DFT results

freestanding (100)-oriented Hf$_{0.5}$Zr$_{0.5}$O$_2$ thin film 6 cation layers thick, cut from the ferroelectric orthorhombic Pca2_1 phase, 1 NH$_3$ adsorbed for every 26 Å² of each face, alternately stacked Hf and Zr planes, polar direction parallel to c
functional: HSE06 on r2SCAN+rVV10 geometries
remark: not checked against measurements
E$_{surf}$ (mean of both faces, relative to the crystal and free NH3 at 0 K): 0.84 J/m²
E − E$_{ref}$ (ref.: bulk monoclinic P21/c with isolated NH$_3$ at 0 K): 290.1 meV per cation
energy of the parent bulk crystal relative to the bulk monoclinic (P21/c) phase: 66.5 meV per cation
reaction energy per NH$_3$ taken up by the bare film (negative if exothermic): -0.964 eV

free-standing (101) slab of tetragonal (P42/nmc) HfO$_2$ with 5 cation layers, indexed in a 3.6 × 3.6 × 5.2 Å basis, double-sided NH$_3$ adsorption, 3 per side per 45 Å² cell
functional: PBEsol on r2SCAN+rVV10 geometries
remark: not checked against measurements; it may have no barrier to the lower form; only metastable
E$_{surf}$ (mean of both faces, relative to the crystal and free NH3 at 0 K): 0.19 J/m²
E − E$_{ref}$ (ref.: bulk monoclinic P21/c with isolated NH$_3$ at 0 K): 187.7 meV per cation
reaction energy per NH$_3$ taken up by the bare film (negative if exothermic): -0.979 eV

a free-standing (111) film of 5 cation layers cut from polar orthorhombic (Pca21) ZrO2, polar axis c, in-plane lattice relaxed, with areas as cut, with 1 × (OH⁻ added on the positive face and H⁺ added on the negative face) per 46 Å² cell
functional: r2SCAN+rVV10
remark: not checked against measurements
E$_{surf}$ (mean of both faces, relative to the crystal and free H2O at 0 K): 1.10 J/m²
E − E$_{ref}$ (ref.: bulk monoclinic P21/c with isolated H$_2$O at 0 K): 348.1 meV per cation
energy of the parent bulk crystal relative to the bulk monoclinic (P21/c) phase: 34.8 meV per cation
reaction energy ΔE per +/− charge pair deposited on the surfaces of the adsorbate-free slab, with H$_2$O as reactant (negative if downhill): -2.630 eV

substrate-free brookite-type TiO$_2$ film ((100) orientation, 6 cation layers), indexed in a 9.2 × 5.4 × 5.1 Å basis, double-sided HF adsorption, 1 per side per 28 Å² cell
functional: HSE06 on r2SCAN+rVV10 geometries
remark: not checked against measurements
E$_{surf}$ (mean of both faces, relative to the crystal and free HF at 0 K): 0.12 J/m²
reaction energy per HF taken up by the bare film (negative if exothermic): -1.495 eV